Simulation summary

formula, space group, system, method, result
Ca2ZrSnO6, Pmm2, -, rigid-ion Morse (force field), lowest ω_opt(Γ) (< 0 if imaginary) 61.16 1/cm
MnPtAs, F-43m, spins alternating (001) planes, PBE, electronic DOS in a window of about ±0.4 eV centered on the Fermi energy 0.474 states/eV per atom; maximum spin magnetic moment on a single atom 3.768 μ_B